Task: estimate the LDA result for KFeO6Cl (P312, no. 149) (at a pressure of 5 GPa).
Answer: net magnetic moment 0.22 μB/atom